First-principles data

With PBEsol on HSE06 geometries, we obtain for Ni_i in m-HfO2 (charge -1, spin 1/2, about C1 symmetry, nucleus: Hf with 7 O at 2.10 to 2.29 Å and 1 Ni at 2.61 Å, 2.61 Å from the atom with the most spin) (remark: hardly checked against measurements for such a metal; this charge is never the stable one; the orbital term is left out, and may be large; the isotropic part lacks core polarization) an isotropic ¹⁷⁷Hf hyperfine coupling a of -0.22 MHz and an axial ¹⁷⁷Hf hyperfine coupling b (A∥ = a + 2b) of -0.06 MHz.